CaMgPt3O8 (R3m, #160) by GGA-PBEsol (remark: doubtful) -> directionally averaged hole effective mass (harmonic mean) 5.001 m_e
TiSiO4 (Cmmm) by GGA-PBEsol -> directionally averaged hole effective mass (harmonic mean) 1.783 m_e, shear modulus (VRH average) 149.6 GPa, aggregate Young's modulus Y (VRH) 375.8 GPa, isotropic Poisson ratio (VRH) 0.256, longitudinal wave velocity of the polycrystalline aggregate 10.36 km/s
yttrium scandate (P2/m, #10) by DFT-LDA -> directionally averaged hole effective mass (harmonic mean) 0.874 m_e
LiPb2O6I (Fm-3m, #225) by GGA-PBEsol (remark: doubtful) -> directionally averaged hole effective mass (harmonic mean) 1.742 m_e
InAlO3 (R3c) by PW91 (remark: doubtful) -> directionally averaged hole effective mass (harmonic mean) 2.853 m_e
ordered Cd0.5Zn0.5In2O4 (F-43m, #216), uniaxial strain ∥ [001]: +1.5% by GGA-PBE (remark: doubtful) -> directionally averaged hole effective mass (harmonic mean) 2.733 m_e
InBN2 (R3m), at 10 GPa by r²SCAN -> directionally averaged hole effective mass (harmonic mean) 0.423 m_e
CuGaI4 (I-4, #82), (001) in-plane biaxial strain of +1.5% by GGA-PBEsol -> directionally averaged hole effective mass (harmonic mean) 0.783 m_e, elastic strain energy 0.316 meV/atom, mean biaxial stress (tension positive) 0.112 GPa
GeSi2O6 (C2, #5), +2.4% strain along the [100] axis, no transverse cell relaxation by GGA-PBEsol (remark: doubtful) -> directionally averaged hole effective mass (harmonic mean) 3.170 m_e
SnHfO2S (P4/mmm, #123), under 4 GPa by r²SCAN -> directionally averaged hole effective mass (harmonic mean) 0.122 m_e
MnSnTi2O6 (R3, #146) by GGA-PBEsol (remark: doubtful) -> directionally averaged hole effective mass (harmonic mean) 2.090 m_e
ordered Cs0.5K0.5SnBr3 (P4/mmm, #123) by GGA-PBEsol (remark: doubtful: the gap is so narrow that the bands may be inverted) -> directionally averaged hole effective mass (harmonic mean) 0.028 m_e
Ga2AlBN4 (Pm) by GGA-PBE -> directionally averaged hole effective mass (harmonic mean) 0.587 m_e
ZrPCl (P-4m2) by vdW-DF-cx -> directionally averaged hole effective mass (harmonic mean) 1.049 m_e
scandium tantalate (Cmc21, #36), under 5 GPa by r²SCAN (remark: doubtful) -> directionally averaged hole effective mass (harmonic mean) 1.570 m_e
HfSiC2 (P63mc, #186) by GGA-PBE -> directionally averaged hole effective mass (harmonic mean) 0.399 m_e, shear modulus (VRH average) 58.51 GPa, aggregate Young's modulus Y (VRH) 156.7 GPa, C11 277.5 GPa, C12 89.50 GPa
SnSi2O6 (C222, #21), at the lattice parameters of GeSi2O6 by GGA-PBE (remark: doubtful) -> directionally averaged hole effective mass (harmonic mean) 2.087 m_e
CdAl2Se2Te2 (C2, #5) by PW91 -> directionally averaged hole effective mass (harmonic mean) 0.326 m_e
ordered Ga0.5Al0.5As (Cm, #8) by PBEsol+D3(BJ) -> directionally averaged hole effective mass (harmonic mean) 0.179 m_e
SnHfSi2O8 (Imm2), +1.6% biaxial strain in the (001) plane, other dimensions held by r²SCAN -> directionally averaged hole effective mass (harmonic mean) 1.702 m_e, mean biaxial stress (tension positive) 6.745 GPa
ordered Hf0.5Zr0.25Ti0.25O2 (C222, #21), (001) in-plane biaxial strain of +2.4% by GGA-PBEsol (remark: doubtful) -> directionally averaged hole effective mass (harmonic mean) 2.208 m_e
silica (P6222, #180), (0001) in-plane biaxial strain of -1.2% by r²SCAN (remark: doubtful) -> directionally averaged hole effective mass (harmonic mean) 2.276 m_e
ordered Ge0.125Si0.875C (P3m1, #156), uniaxial strain ∥ [0001]: +0.75% by GGA-PBE -> directionally averaged hole effective mass (harmonic mean) 0.608 m_e, elastic strain energy 0.925 meV/atom, axial stress under uniaxial loading (tensile positive) 3.763 GPa
ZrGe3O8 (C2/m, #12) by mBJ -> directionally averaged hole effective mass (harmonic mean) 1.843 m_e